DFT results

an O vacancy with added N near the interface of amorphous Al2O3 on amorphous InGaZn4O7, 2.2 Å into the amorphous InGaZn4O7 from interface 1; TASK (remark: one site in one model; shallow levels aren't counted; the defect moves or rebonds away from this site; includes a wider rearrangement of the stack; a more oxidized form may be more stable); stable charge state at the VBM of amorphous InGaZn4O7 5 e